Calculated properties

At the MACE-MPA-0 (machine-learned potential) level, Cr3Rb3Se5S (Cm) shows a volume per atom of 24.7 Å^3/atom.